| crystal | space group | case | functional | result |
|---|---|---|---|---|
| Zn2GaO2N | Cmc21, No. 36 | - | r2SCAN | volume per atom 11.7 Å³ per atom |
| ZrSnO4 | Cmmm, No. 65 | (010) face | r2SCAN | E_surf 1.31 J/m² |
| CaIr2Al10 | Cmcm, No. 63 | (021) face | r2SCAN | E_surf 1.33 J/m² |
| La2Pd4GaGe3 | P-4m2 | - | r2SCAN | magnetization M 0.00 μB per atom |
| HfH2S | P-3m1, No. 164 | temperature: 600, bands: hse06, carriers: electrons, doping: 19 | r2SCAN's bands fitted to HSE06's (with spin-orbit coupling) | electronic band gap used (HSE06 hybrid functional, spin-orbit effects included) 1.57 eV |
| Sc2CoAl8 | P4/mmm, No. 123 | - | r2SCAN | volume per atom 16.4 Å³ per atom |
| LiTi3N2 | P63/mmc, No. 194 | (0001) face | r2SCAN | E_surf 1.07 J/m² |
| Sr4Al6O12Te sodalite | - | - | r2SCAN | G-modulus 39 GPa; elastic modulus 101 GPa |